At the PBEsol + Kubo-Greenwood level, amorphous-phase Ti36Al24C40 (melt-quenched, atoms at rest) (remark: the same calculation in r2SCAN missed its lab check on glasses; some light atoms bonded to each other; not fully relaxed; a learned potential made the glass) shows a residual electrical resistivity of 246 uOhm cm.
At the r²SCAN + Kubo-Greenwood on PBEsol geometries level, randomly placed S atoms on Al sites in NiAl [Pm-3m] (11.8 per 100 lattice sites, or 24% of the Al sites, atoms at rest, averaged over directions) (remark: the lattice partly rebuilt itself on relaxing; not fully relaxed) shows a residual electrical resistivity of 133 uOhm cm and a ρ_res/c (c = defect concentration) of 11 μΩ cm per % of sites.
According to LDA + Kubo-Greenwood on PBEsol geometries, Al randomly substituted for Si in NiSi (nickel monosilicide) [Pnma, no. 62] (3.1 per 100 lattice sites, or 6% of the Si sites, atoms at rest, averaged over directions) (remark: the extrapolation to zero broadening is over 20% unsure) has a residual electrical resistivity of 6.6 uOhm cm and a ρ_res/c (c = defect concentration) of 2.1 μΩ cm per % of sites.
At the PBEsol + Kubo-Greenwood level, Sb randomly substituted for Mo in Mo (molybdenum) [Im-3m, no. 229] (12.0 per 100 lattice sites, atoms at rest, averaged over directions) shows a residual electrical resistivity of 99.8 uOhm cm and a ρ_res/c (c = defect concentration) of 8.3 μΩ cm per % of sites.